Calculated properties

c-BN, Ti_{i} defect, neutral charge state; PBEsol (remark: from a small supercell, whose images affect the defect strongly); on-site force constant of Ti (softest direction): 43.3 eV/Å²; on-site force constant of Ti (intermediate direction): 43.3 eV/Å²; on-site force constant of Ti (stiffest direction): 86.5 eV/Å²